rhombohedral Sr4Ga8Ge15 in R3, rhombohedral, temperature: 300 by r2SCAN+rVV10 → κ_ph ∥ c (300 K, BTE, r2SCAN) 0.55 W/m·K; vs experimental value: Sr4Ga8Ge15 (type I clathrate, Pm-3n): thermal conductivity 0.9 W/(m K) (298 K)
C15 TaV2 by r2SCAN+rVV10 → ħω_p,a 3.32 eV, plasma frequency for light polarized along b 3.32 eV, plasma frequency for light polarized along c 3.32 eV, ω_p (maximum over directions) 3.32 eV
hexagonal InPb in P63/mmc, hexagonal, spin-orbit: if heavy by Eliashberg theory (on r2SCAN's linear response, with PBEsol's spin-orbit correction) → intrinsic coherence length ξ_0 (r²SCAN, SOC-corrected where applicable) 38 nm, relative width of the superconducting gap distribution on the Fermi surface in r2SCAN, with any spin-orbit coupling correction 17 %, r2SCAN λ⟨ω²⟩ with spin-orbit correction where applied 59 meV²
tetragonal LaSm3O4Te2 in P4mm, tetragonal by HSE06 → formation energy from the elements -3.12 eV per atom
pyrochlore iridate Y2Ir2O7 by r2SCAN → ρ 8.53 g cm⁻³, energy relative to the most stable decomposition products -26 meV/atom, cohesive energy 6.16 eV per atom, density of states at the Fermi energy 0.25 per eV per atom
tetragonal Ba3FeMo2O9 in P4/mmm, tetragonal, wavelength: 555, thickness: 200 by r2SCAN, for the best-conducting or the mean polarisation (remark: above a zero of ε1 at 0.60 eV that is too damped to count) → energy of the lowest-lying plasmon mode for the most conducting or the mean polarization 1.76 eV
NaBa2Ag(BO3)2 in P21/c by r2SCAN → formation energy from the elements -2.46 eV per atom
orthorhombic GdLuO3 in Ibca, orthorhombic by r2SCAN → ρ 8.53 g cm⁻³, energy relative to the most stable decomposition products 11 meV/atom, cohesive energy 7.15 eV per atom
tetragonal LiNi2P2(102) in I4/mmm, tetragonal, spin-restricted by r2SCAN → surface energy σ 0.98 J/m^2
monoclinic Pb4Sn2TaSbO13 in P21, monoclinic by r2SCAN → ρ 8.74 g cm⁻³, energy relative to the most stable decomposition products -1 meV/atom, cohesive energy 4.98 eV per atom
α-sodium aluminum dioxide by r2SCAN → total (electronic + ionic) dielectric constant 7.9
tetragonal CuAlSi2As4 in I-42m, tetragonal, temperature: 300 by HSE06 → lattice thermal conductivity along the c axis at 300 K (BTE, HSE06) 24.25 W/m·K
rucklidgeite (PbBi2Te4) in R-3m, temperature: 300 by Boltzmann equation in r2SCAN+rVV10 → isotropic average of the lattice thermal conductivity tensor at 300 K (Boltzmann transport, r2SCAN meta-GGA) 1.27 W/m·K, minimum over directions of the lattice thermal conductivity κ_l at 300 K from r2SCAN Boltzmann transport 0.73 W/m·K, ratio of κ_L in the most conductive direction to that in the least conductive at 300 K (Boltzmann transport, r²SCAN) 2.11, mean relative phonon linewidth at 300 K (BTE, r2SCAN) 2.52 %, r2SCAN BTE coherent share of κ_lat at 300 K 11.58 %
monoclinic SOF2 (thionyl difluoride) in P21, monoclinic, (100) facet by r2SCAN+rVV10 → VBM depth below vacuum 8.33 eV
hexagonal TaCo3 in P63/mmc, hexagonal by r2SCAN → maximum atomic magnetic moment μ_max 1.10 μB, magnetization 0.00 T, magnitude of the spin polarisation of the Fermi-level density of states 0.00 %, energy by which FM order is favored over the best competing order -5 meV per magnetic atom
orthorhombic AgCuB2Se4 in P2221, orthorhombic by perturbation theory (r2SCAN) → optical dielectric constant (AMSET input) 8.6